hydroxylated monoclinic HfO2(-111) surface (2.3 terminal OH/nm², 2.3 bridging OH/nm²), intact adsorbed C2H2, surface coverage 0.76 nm⁻²
functional: r2SCAN on r2SCAN+rVV10 geometries
remark: a bond of the surface opens
change in vacuum level on adsorption (after minus before): 0.02 eV

monoclinic ZrO2 (P21/c), Mg on Zr's site next to Si on Zr's site, charge -1, spin 1/2, about C1 symmetry, nucleus: Mg with 7 O at 2.04 to 2.42 Å, part of the defect, 4.79 Å from the atom with the most spin
functional: DD-PBE0 on HSE06 geometries
remark: this charge is never the stable one; the isotropic part lacks core polarization
isotropic HFCC of magnesium-25: -0.07 MHz
axial component b of the ²⁵Mg hyperfine tensor (A∥ = A_iso + 2b): -0.09 MHz